DFT results

At the DFT (r2SCAN) level, hexagonal NbB2 shows a mean density of states in a window of roughly ±0.4 eV centred on EF of 0.330 states/eV per atom.
According to SevenNet-l3i5 (machine-learned potential), SrLaCo (No. 63) (remark: doubtful: it relaxed to a cell whose proportions differ from the given one's by over 8%) has a volume per atom of 32 A^3/atom.
At the vdW-DF-cx level, HfCu3 (No. 221) (remark: doubtful: it includes the strain energy of another functional's geometry) shows a formation energy of 0.1 eV per atom.
At the DFT (PBEsol) level, Co4Ag (No. 166) shows a formation energy of 0.2 eV per atom.